## HC2N3(110) surface (space group Cmc21), 3.9-Å-thick slab
optB86b-vdW results
electron affinity: 3.9 eV